Computed values

[harmonic transition-state theory on r2SCAN+rVV10//rev-vdW-DF2] elementary step Nb(CH3)3Cl2* → Nb(CH2)(CH3)2Cl2* + H* on the H-precovered (9.8 per nm²) Si-terminated NbSi2(10-12) surface, 1.53 nm² cell (remark: the same calculation in rev-vdW-DF2 missed its lab check on clean surfaces' barriers; the layer rearranges into a higher form than its reference, and a lower one may exist; the surface itself rearranges; may be too fast, as any rise to the separated fragments isn't counted): log10 of the rate constant of the forward reaction in s⁻¹ at 200 °C = 9.1, log10 of the rate constant of the forward reaction in s⁻¹ at 300 °C = 9.8, log10 of the rate constant of the forward reaction in s⁻¹ at 400 °C = 10.3
[harmonic transition-state theory on r2SCAN+rVV10//rev-vdW-DF2] the reaction Ru(CH3)Cp(CO)2* → Ru(cyclo[CCHCHCHCH])(CH3)(CO)2* + H* on Ru(0001) precovered with 7.5 NH per nm², 1.59 nm² cell (remark: the same calculation in rev-vdW-DF2 missed its lab check on clean surfaces' barriers; the layer has a lower arrangement that the search missed; may be too fast, as any rise to the separated fragments isn't counted): log10 of the rate constant of the forward reaction in s⁻¹ at 200 °C = 10.1, log10 of the rate constant of the forward reaction in s⁻¹ at 300 °C = 10.5, log10 of the rate constant of the forward reaction in s⁻¹ at 400 °C = 10.7, common logarithm of the reaction probability per surface collision from the gas phase at 300 °C, layer blocking not included = 0.0
[harmonic transition-state theory on rev-vdW-DF2] dissociation of adsorbed SiH2I2 into SiH2I* and I* on Si-terminated CoSi2(111) bearing 3.6 CO per nm², 1.12 nm² cell (remark: this method missed its lab check on clean surfaces' barriers): log10 of the rate constant of the forward reaction in s⁻¹ at 200 °C = 8.2, log10 of the rate constant of the forward reaction in s⁻¹ at 300 °C = 8.9, log10 of the rate constant of the forward reaction in s⁻¹ at 400 °C = 9.4, log10 of the reverse rate constant in s⁻¹ at 300 °C, per site at unit coverages = 2.8
[harmonic transition-state theory on RPBE//rev-vdW-DF2] reaction HCOOH* → HCO* + OH* on Rh(111) precovered with 2.5 Me-amd per nm², 1.57 nm² cell, Me-amd: N,N'-dimethylacetamidinate (remark: the barrier may be too high, as the path starts above the reactants' lowest state): log10 of the rate constant of the forward reaction in s⁻¹ at 200 °C = -1.0, log10 of the rate constant of the forward reaction in s⁻¹ at 300 °C = 1.1, log10 of the rate constant of the forward reaction in s⁻¹ at 400 °C = 2.6, log10 of the reverse rate constant in s⁻¹ at 300 °C, per site at unit coverages = 6.7
[harmonic transition-state theory on RPBE//rev-vdW-DF2] reaction Ru(Me-amd)2(CO)2* → Ru(Me-amd)2(CO)* + CO* on Ru/Si-terminated CsCl-type RuSi(110), Me-amd: N,N'-dimethylacetamidinate (remark: the barrier may be too low, as DFT didn't follow the whole path; the reactant is unbound in this method, so this means little): log10 of the rate constant of the forward reaction in s⁻¹ at 200 °C = 11.8, log10 of the rate constant of the forward reaction in s⁻¹ at 300 °C = 12.0, log10 of the rate constant of the forward reaction in s⁻¹ at 400 °C = 12.0
[harmonic transition-state theory on optB88-vdW//rev-vdW-DF2] loss of one O atom from adsorbed MoOI4 to the surface, forming MoI4* and O*, on Si-terminated Mo5Si3(110) (remark: the same calculation in rev-vdW-DF2 missed its lab check on barriers; the barrier may be far too high, as the path may not begin at the reactant's lowest pose): log10 of the rate constant of the forward reaction in s⁻¹ at 200 °C = 4.9, log10 of the rate constant of the forward reaction in s⁻¹ at 300 °C = 6.3, log10 of the rate constant of the forward reaction in s⁻¹ at 400 °C = 7.2, log10 of the reverse rate constant in s⁻¹ at 300 °C, per site at unit coverages = 2.4, log₁₀ of the surface reaction probability per collision from the gas phase at 300 °C = 0.0
[harmonic transition-state theory on rev-vdW-DF2] the reaction CH2NN* → CH2* + N2* on Pt(111) (remark: this method missed its lab check on barriers): log10 of the rate constant of the forward reaction in s⁻¹ at 200 °C = 9.4, log10 of the rate constant of the forward reaction in s⁻¹ at 300 °C = 10.2, log10 of the rate constant of the forward reaction in s⁻¹ at 400 °C = 10.8, log10 of the reverse rate constant in s⁻¹ at 300 °C, per site at unit coverages = 1.4
[harmonic transition-state theory on r2SCAN+rVV10//rev-vdW-DF2] the reaction SiHI2* → SiI2* + H* on Si-terminated HfSi(210) (axes b < c < a) (remark: the same calculation in rev-vdW-DF2 missed its lab check on barriers; an adsorbate has partly split): log10 of the rate constant of the forward reaction in s⁻¹ at 200 °C = 8.3, log10 of the rate constant of the forward reaction in s⁻¹ at 300 °C = 9.2, log10 of the rate constant of the forward reaction in s⁻¹ at 400 °C = 9.9
[harmonic transition-state theory on r2SCAN+rVV10//rev-vdW-DF2] reaction N2H4* → 2 NH2* on Ir(211) precovered with 1.6 hfac per nm², 1.82 nm² cell, hfac: hexafluoroacetylacetonate (remark: the same calculation in rev-vdW-DF2 missed its lab check on clean surfaces' barriers): log10 of the rate constant of the forward reaction in s⁻¹ at 200 °C = 10.3, log10 of the rate constant of the forward reaction in s⁻¹ at 300 °C = 10.8, log10 of the rate constant of the forward reaction in s⁻¹ at 400 °C = 11.2, log10 of the reverse rate constant in s⁻¹ at 300 °C, per site at unit coverages = -7.4
[harmonic transition-state theory on rev-vdW-DF2] Al(N(CH3)2)2(MeC(NMe)2)* dissociation to Al(N(CH3)2)(MeC(NMe)2)* + N(CH3)2* on Al/Ru-terminated RuAl(110), Me-amd: N,N'-dimethylacetamidinate (remark: this method missed its lab check on barriers): log10 of the rate constant of the forward reaction in s⁻¹ at 200 °C = 7.0, log10 of the rate constant of the forward reaction in s⁻¹ at 300 °C = 8.0, log10 of the rate constant of the forward reaction in s⁻¹ at 400 °C = 8.7, log10 of the reverse rate constant in s⁻¹ at 300 °C, per site at unit coverages = 2.9, log₁₀ of the surface reaction probability per collision from the gas phase at 300 °C = 0.0
[harmonic transition-state theory on r2SCAN+rVV10//rev-vdW-DF2] loss of F from Al(N(CH3)2)F* forming Al(N(CH3)2)* and F* over Ni2Al3(10-11) (Al-terminated) (remark: the same calculation in rev-vdW-DF2 missed its lab check on barriers): log10 of the rate constant of the forward reaction in s⁻¹ at 200 °C = 3.5, log10 of the rate constant of the forward reaction in s⁻¹ at 300 °C = 5.1, log10 of the rate constant of the forward reaction in s⁻¹ at 400 °C = 6.1, log10 of the reverse rate constant in s⁻¹ at 300 °C, per site at unit coverages = 6.1
[harmonic transition-state theory on rev-vdW-DF2] SiHCl3* → SiCl3* + H* on Si-terminated C54-TiSi2(111) with 13.2 F/nm² preadsorbed, 1.36 nm² cell (remark: this method missed its lab check on clean surfaces' barriers; the surface itself rearranges; the layer rearranges into a lower form than its reference; the barrier may be too high, as the path starts above the reactants' lowest state; counts from the reactant's rearranged layer; the top may be too high, as its layer is in a higher form than the reactant's; the search may have missed a lower arrangement of the layer; may include a further rebuilding of the surface; the layer is metastable; may be too fast, as any rise to the separated fragments isn't counted): log10 of the rate constant of the forward reaction in s⁻¹ at 200 °C = -10.1, log10 of the rate constant of the forward reaction in s⁻¹ at 300 °C = -6.2, log10 of the rate constant of the forward reaction in s⁻¹ at 400 °C = -3.4
[harmonic transition-state theory on RPBE//rev-vdW-DF2] decomposition of SiF2N(CH3)2* into SiFN(CH3)2* and F* over Ni/Si-terminated NiSi(010) (lattice constants ordered b < a < c): log10 of the rate constant of the forward reaction in s⁻¹ at 200 °C = 7.0, log10 of the rate constant of the forward reaction in s⁻¹ at 300 °C = 8.0, log10 of the rate constant of the forward reaction in s⁻¹ at 400 °C = 8.7, log10 of the reverse rate constant in s⁻¹ at 300 °C, per site at unit coverages = 3.2
[harmonic transition-state theory on r2SCAN+rVV10//rev-vdW-DF2] the reaction AlH(N(CH3)2)2* → AlH(N(CH3)2)* + N(CH3)2* on Al-terminated NiAl(100) (remark: the same calculation in rev-vdW-DF2 missed its lab check on barriers): log10 of the rate constant of the forward reaction in s⁻¹ at 200 °C = 3.7, log10 of the rate constant of the forward reaction in s⁻¹ at 300 °C = 5.4, log10 of the rate constant of the forward reaction in s⁻¹ at 400 °C = 6.7, log10 of the reverse rate constant in s⁻¹ at 300 °C, per site at unit coverages = 5.2, log₁₀ of the surface reaction probability per collision from the gas phase at 300 °C = 0.0
[harmonic transition-state theory on optB88-vdW//rev-vdW-DF2] Langmuir–Hinshelwood step Ti(CH3)Cl3(a) + Si(a) → Ti(CH3)Cl2(a) + SiCl(a) on the Si/Ti-terminated (0001) face of Ti5Si3 (remark: the same calculation in rev-vdW-DF2 missed its lab check on barriers; the program warned about an electronic state; the barrier may be too low, as DFT didn't follow the whole path): common logarithm of the rate constant of the forward reaction in s⁻¹ per site, at 200 °C and unit coverages = 4.4, common logarithm of the rate constant of the forward reaction in s⁻¹ per site, at 300 °C and unit coverages = 5.9, common logarithm of the rate constant of the forward reaction in s⁻¹ per site, at 400 °C and unit coverages = 6.9, log10 of the reverse rate constant in s⁻¹ at 300 °C, per site at unit coverages = 1.4
[harmonic transition-state theory on rev-vdW-DF2] fragmentation of surface-bound SiH3CH3 into surface-bound CH3 and SiH3 on silicon-terminated TaSi2(10-12) with 11.8 predeposited silicon atoms per square nanometer, 1.53 nm² cell (remark: this method missed its lab check on clean surfaces' barriers): log10 of the rate constant of the forward reaction in s⁻¹ at 200 °C = -4.8, log10 of the rate constant of the forward reaction in s⁻¹ at 300 °C = -1.9, log10 of the rate constant of the forward reaction in s⁻¹ at 400 °C = 0.1, log10 of the reverse rate constant in s⁻¹ at 300 °C, per site at unit coverages = -11.4, log₁₀ of the surface reaction probability per collision from the gas phase at 300 °C = -13.7
[harmonic transition-state theory on optB88-vdW//rev-vdW-DF2] reaction Si2Cl6* → 2 SiCl3* on Si-terminated tetragonal MoSi2(112) precovered with 2.4 (CH3)3CN per nm², 1.65 nm² cell (remark: the same calculation in rev-vdW-DF2 missed its lab check on clean surfaces' barriers; only an estimate, as no saddle converged; may be too fast, as any rise to the separated fragments isn't counted): log10 of the rate constant of the forward reaction in s⁻¹ at 200 °C = -0.1, log10 of the rate constant of the forward reaction in s⁻¹ at 300 °C = 2.4, log10 of the rate constant of the forward reaction in s⁻¹ at 400 °C = 4.2, common logarithm of the reaction probability per surface collision from the gas phase at 300 °C, layer blocking not included = -8.5
[harmonic transition-state theory on optB88-vdW//rev-vdW-DF2] SiH3N(CH3)2* scission to SiH2N(CH3)2* + H* on Si-terminated IrSi (011) (axis convention b < a < c) precovered by 7.6 Cl nm⁻², 1.57 nm² cell (remark: the same calculation in rev-vdW-DF2 missed its lab check on clean surfaces' barriers; it may split as it lands; the layer rearranges into a higher form than its reference, and a lower one may exist; may be too fast, as any rise to the separated fragments isn't counted): log10 of the rate constant of the forward reaction in s⁻¹ at 200 °C = 2.5, log10 of the rate constant of the forward reaction in s⁻¹ at 300 °C = 3.7, log10 of the rate constant of the forward reaction in s⁻¹ at 400 °C = 4.5
[harmonic transition-state theory on optB88-vdW//rev-vdW-DF2] surface reaction MoF6(ads) + Al(ads) → MoF5(ads) + AlF(ads) on Mo(321) bearing 5.4 preadsorbed Al per nm², 1.11 nm² cell (remark: the same calculation in rev-vdW-DF2 missed its lab check on clean surfaces' barriers; a lower minimum lies just before the saddle; may be too fast, as any rise to the separated fragments isn't counted; further bonds break past the saddle): common logarithm of the rate constant of the forward reaction in s⁻¹ per site, at 200 °C and unit coverages = 11.1, common logarithm of the rate constant of the forward reaction in s⁻¹ per site, at 300 °C and unit coverages = 11.4, common logarithm of the rate constant of the forward reaction in s⁻¹ per site, at 400 °C and unit coverages = 11.7
[harmonic transition-state theory on optB88-vdW//rev-vdW-DF2] the reaction Ti(NH3)CpCl* → Ti(NH2)CpCl* + H* on N/Ti-terminated TiN(100) (remark: the same calculation in rev-vdW-DF2 missed its lab check on barriers): log10 of the rate constant of the forward reaction in s⁻¹ at 200 °C = 8.9, log10 of the rate constant of the forward reaction in s⁻¹ at 300 °C = 9.5, log10 of the rate constant of the forward reaction in s⁻¹ at 400 °C = 9.9, log10 of the reverse rate constant in s⁻¹ at 300 °C, per site at unit coverages = 2.1
[harmonic transition-state theory on optB88-vdW//rev-vdW-DF2] the reaction SiHN(CH3)2* → SiN(CH3)2* + H* on Sc/Si-terminated ScSi(010) (axes c < a < b) (remark: the same calculation in rev-vdW-DF2 missed its lab check on barriers): log10 of the rate constant of the forward reaction in s⁻¹ at 200 °C = 9.5, log10 of the rate constant of the forward reaction in s⁻¹ at 300 °C = 10.1, log10 of the rate constant of the forward reaction in s⁻¹ at 400 °C = 10.6, log10 of the reverse rate constant in s⁻¹ at 300 °C, per site at unit coverages = 7.9
[harmonic transition-state theory on rev-vdW-DF2] Hf(NH2)Br3(ads) → HfBr3(ads) + NH2(ads) on mixed-terminated (Hf/N) HfN(100) (remark: this method missed its lab check on barriers): log10 of the rate constant of the forward reaction in s⁻¹ at 200 °C = -2.9, log10 of the rate constant of the forward reaction in s⁻¹ at 300 °C = -0.1, log10 of the rate constant of the forward reaction in s⁻¹ at 400 °C = 1.8, log10 of the reverse rate constant in s⁻¹ at 300 °C, per site at unit coverages = 11.7
[harmonic transition-state theory on optB88-vdW//rev-vdW-DF2] surface step CoH(PF3)4* + H* → Co(PF3)4* + H2* on the Co/Si-terminated CoSi(100) surface at a preadsorbed H coverage of 10.2 nm⁻², 1.56 nm² cell (remark: the same calculation in rev-vdW-DF2 missed its lab check on clean surfaces' barriers; may be too fast, as any rise to the separated fragments isn't counted): common logarithm of the rate constant of the forward reaction in s⁻¹ per site, at 200 °C and unit coverages = 7.3, common logarithm of the rate constant of the forward reaction in s⁻¹ per site, at 300 °C and unit coverages = 8.2, common logarithm of the rate constant of the forward reaction in s⁻¹ per site, at 400 °C and unit coverages = 8.9
[harmonic transition-state theory on optB88-vdW//rev-vdW-DF2] reaction ScCp2Cl* → ScCpCl* + (Cp)* on Al/Sc-terminated Al3Sc(111) precovered with 6.9 CH3 per nm², 2.03 nm² cell (remark: the same calculation in rev-vdW-DF2 missed its lab check on clean surfaces' barriers; the barrier may be far too high, as the path may not begin at the reactant's lowest pose; DFT didn't follow the whole path; may be too fast, as any rise to the separated fragments isn't counted): log10 of the rate constant of the forward reaction in s⁻¹ at 200 °C = -6.5, log10 of the rate constant of the forward reaction in s⁻¹ at 300 °C = -3.3, log10 of the rate constant of the forward reaction in s⁻¹ at 400 °C = -1.0, common logarithm of the reaction probability per surface collision from the gas phase at 300 °C, layer blocking not included = -12.9